First-principles data

crystal	case	method	remark	result
(100)-oriented Si0.5Ge0.5 in the 2×1 dimer reconstruction with one chemisorbed H at every dimer atom	F atom (in F5W; bonded to W; one of 5 alike) of the adsorbed product of the step Si-H* + WF6 → Si-WF5* + HF, at a coverage of 0.82/nm²	r2SCAN ΔSCF on r2SCAN+rVV10 geometries	not checked against measurements; one random arrangement of the alloy; the product may have lower forms	ΔBE_initial(F 1s) vs. F bonded to W in WF6(g) -1.24 eV
(0001) surface of β-Si3N4 with OH and NH coverages of 6.0 and 6.0 nm⁻²	F atom (bonded to Mo; one of 5 alike) of intact adsorbed MoF6, at a coverage of 0.67/nm²	r2SCAN ΔSCF on r2SCAN+rVV10 geometries	not checked against measurements; the surface is metastable, as it has a lower form; a bond of the surface opens	ΔBE_initial(F 1s) vs. F bonded to Mo in MoF6(g) -1.70 eV